DFT results

[DFT (r2SCAN)] TiTaFeCo [F-43m]: computed band gap = 0.00 eV
[HISS] Pb2O3 [Pnma], (001) surface, 11.7 Å film (remark: doubtful: the cells may differ in a second way, such as a distortion that only some of them made, so their differences needn't come from the stated change): computed band gap = 2.52 eV
[hybrid DFT (HSE06)] CdHgS₂ [#122]: computed band gap = 1.21 eV
[HSE12] KLiZnTe₂ [#12], (100)-oriented surface, 12.0-Å-thick slab: computed band gap = 2.64 eV
[hybrid DFT (HSE06)] Pt4NiAg [P4/mmm], (110) surface, 5.8 Å film: computed band gap = 0.00 eV
[hybrid DFT (HSE06)] Ba4SiGeO8 [Pm]: computed band gap = 5.79 eV
[HSE12] Cd₄ZnSe₂Te₃ [#160], (112̄0)-oriented surface, 8.8-Å-thick slab: computed band gap = 2.48 eV
[HSE12s] Li₂PtAl [#216]: computed band gap = 0.00 eV
[DFT (r2SCAN)] WCr, (001)-oriented slab, roughly 12 angstroms thick: computed band gap = 0.00 eV
[DFT (r2SCAN)] TaWCo₄ [#164], (101̄0)-oriented surface, 4.0-Å-thick slab: computed band gap = 0.00 eV
[BLYP] Ca₂SiS₄ [#70], (001)-oriented surface, 11.2-Å-thick slab: computed band gap = 2.73 eV
[hybrid DFT (HSE06)] Hf₂TiSi₂ [#127], (100)-oriented surface, 10.1-Å-thick slab: computed band gap = 0.00 eV
[DFT (r2SCAN)] Ba2Sr6Ca [C2/m]: computed band gap = 0.00 eV
[r²SCAN-L] Ti₂Ge [#194]: computed band gap = 0.00 eV
[revTPSS] LiBaBi [#194], (112̄0)-oriented surface, 9.9-Å-thick slab: computed band gap = 0.60 eV
[SCAN+rVV10] InGaV₂O₈ [#3]: computed band gap = 2.00 eV
[hybrid DFT (HSE06)] TaGe [#198]: computed band gap = 0.00 eV
[HSEsol] La₃PAs₂ [#71]: computed band gap = 0.00 eV
[DFT (r2SCAN)] PtCo₂Ir₂Al₅ [#8]: computed band gap = 0.00 eV
[hybrid DFT (HSE06)] Co2SnGe [P21/c], (001) surface, 13.4 Å film: computed band gap = 0.00 eV
[DFT (r2SCAN)] Sr₂HfBiO₆ [#14], (010)-oriented surface, 8.9-Å-thick slab (remark: doubtful: a missing or small moment may come from starting with too little spin, or none): computed band gap = 0.00 eV
[DFT (LDA)] Ti₃Nb₃Ge₂Si [#189], (101̄0)-oriented surface, 17.7-Å-thick slab: computed band gap = 0.00 eV
[hybrid DFT (HSE06)] Ti₄Mo₃ [#12], (100)-oriented surface, 9.5-Å-thick slab: computed band gap = 0.00 eV
[WC] MgHgS₂ [#8]: computed band gap = 1.42 eV
[DFT (LDA)] Sr₅Se₄Te [#87], (001)-oriented surface, 12.6-Å-thick slab: computed band gap = 2.01 eV
[hybrid DFT (HSE06)] Zr₁₂C₆AsP₂Se₃ [#189]: computed band gap = 0.00 eV
[hybrid DFT (HSE06)] Sc₄FeRh₃ [#139], (100)-oriented surface, 4.5-Å-thick slab: computed band gap = 0.00 eV
[DFT (r2SCAN)] HfTiV3Mo2 [C2/m]: computed band gap = 0.00 eV
[B1WC] MgCdPbHgSe₄ [#82]: computed band gap = 1.75 eV
[hybrid DFT (HSE06)] KCrSeTe [#160], (112̄0)-oriented surface, 5.9-Å-thick slab (remark: doubtful: the run may have ended in a false, metastable or unconverged electronic or spin state): computed band gap = 0.00 eV
[hybrid DFT (HSE06)] Ca₄Mg₆ZnIn₃ [#1]: computed band gap = 0.00 eV
[hybrid DFT (HSE06)] ZnCd₂Te₃ [#36]: computed band gap = 1.73 eV